r2SCAN+rVV10 shifted to the HSE06 gap run on chalcopyrite CdSiSb₂ finished: refractive index at 589 nm (across c) = 4.98, refractive index at 589 nm (along c) = 4.16
r2SCAN shifted to the HSE06 gap run on Tl2Rh2SnS6 (space group P-31m) finished: refractive index at 589 nm (across c) = 3.81, refractive index at 589 nm (along c) = 3.85
r²SCAN run on Ni2TiSn (space group Fm-3m) finished: electrons per atom (filled shells, Ni 3d) = 8.9, band centre from the Fermi level (filled shells, Ni 3d) = -2.14 eV, electrons per atom (filled shells, Ti 3d) = 3.0, band centre from the Fermi level (filled shells, Ti 3d) = -2.39 eV, electrons per atom (filled shells, Sn 5s) = 1.4, band centre from the Fermi level (filled shells, Sn 5s) = -8.98 eV
r2SCAN+rVV10 run on NiTaSe₃ (space group Ama2) finished: interband ε2 (0.5 eV) = 24, interband ε2 (0.75 eV) = 21, interband ε2 (1 eV) = 14, interband ε2 (1.25 eV) = 11, interband ε2 (1.5 eV) = 8.3, interband ε2 (2 eV) = 11
r2SCAN+rVV10 run on SnZnCuAgTe₄ (space group I4̄) finished: elastic constant (C16) = 0.5 GPa
HSE06 run on GaRhVLi (space group F4̄3m) finished: calculated band gap = 1.03 eV
r²SCAN run on Mg8Pd2Zn (space group Cm) finished: electrons per atom (filled shells, Pd 4d) = 9.7, band centre from the Fermi level (filled shells, Pd 4d) = -3.25 eV, electrons per atom (filled shells, Zn 3d) = 10, band centre from the Fermi level (filled shells, Zn 3d) = -7.54 eV
r²SCAN run on IrTi₃ (space group Immm) finished: unscreened plasma energy of free electrons = 3.74 eV, least unscreened plasma energy over polarisations = 3.08 eV, lowest plasmon = 13.64 eV, plasmonic quality −ε1/ε2 at 633 nm = 0.03, sunlight absorbed by an opaque piece = 41 %, daylight through a 10 nm film = 18 %